First-principles data

compound & symmetry & theory & result \\
\hline
monoclinic Cl2Nd2O7Ta2 & #12 & r2SCAN meta-GGA & Nd 5d electron count per atom (filled states) 1.2; occupied Nd 5d band center relative to the valence band maximum -2.35 eV; Ta 5d electron count per atom (filled states) 2.3; occupied Ta 5d band center relative to the valence band maximum -3.64 eV; O 2p electron count per atom (filled states) 4.9; occupied O 2p band center relative to the valence band maximum -2.15 eV \\
half-Heusler BiHfIr & #216 & r2SCAN meta-GGA & Hf 5d electron count per atom (filled states) 2.9; Hf 5d-band center vs. EF (occupied states) -2.43 eV; Ir 5d electron count per atom (filled states) 8.1; Ir 5d-band center vs. EF (occupied states) -2.90 eV; Bi 6s electron count per atom (filled states) 1.6; Bi 6s-band center vs. EF (occupied states) -11.78 eV \\
monoclinic AgInTe3Ti & #11 & r2SCAN+rVV10 & Ag 4d electron count per atom (filled states) 9.8; Ag 4d-band center vs. EF (occupied states) -5.23 eV; In 5s electron count per atom (filled states) 1.8; In 5s-band center vs. EF (occupied states) -4.05 eV; In 5p electron count per atom (filled states) 1.2; Ti 3d electron count per atom (filled states) 2.8 \\
CsNaWF6 & P-31c & r2SCAN+U & Cs 5p electron count per atom (filled states) 6.0; occupied Cs 5p band center relative to the valence band maximum -7.39 eV; W 5d electron count per atom (filled states) 3.3; occupied W 5d band center relative to the valence band maximum -3.99 eV; F 2p electron count per atom (filled states) 5.6; occupied F 2p band center relative to the valence band maximum -4.92 eV \\